Compound; Case; Method; Remark; Quadrupole coupling constant e²qQ/h of ⁷⁵As [MHz]; EFG asymmetry (V_xx − V_yy)/V_zz; Site spin magnetisation (Voronoi-cell integration) [electrons]
ZB GaAs; tungsten at the gallium position, charge 0, spin 1/2, about D2d symmetry, nucleus: As with 4 Ga at 2.45 to 2.46 Å, 4.7 Å from the atom with the most spin, mean of 4 alike; HSE06 hybrid DFT; the ground state is unsure; -3.01; 0.44; 0.000